DFT results

At the PW91 level, tungsten molybdenum carbide (WMoC2) [Pmm2, #25] (uniaxial strain ε = -0.8% along [010]) shows a density of states within about 0.2 eV of the Fermi level of 0.188 states/eV per atom and a mean Fermi velocity of 5.020 10⁵ m/s. According to MEAM (force field), the Mn-Co compound MnCo2 [P-3m1, #164] (at 5 gigapascals) has a volume of 11.1 Å³ per atom. According to DFT (PBE), indium iron oxide (InFeO3) [R-3, #148] has a formation energy of -1.35 eV per atom. According to GFN1-xTB (tight binding), SiGe [R3m] (+0.5% biaxial strain in the (11-20) plane) has an energy relative to the unstrained cell of 0.536 meV/atom and a mean in-plane stress, positive in tension of 0.737 GPa.